Compound  Symmetry  Functional  Magnetic moment [μB per atom]
LiWOs2  Fm-3m  r2SCAN meta-GGA  0.00
Rh9H  I4/mmm  r2SCAN meta-GGA  0.00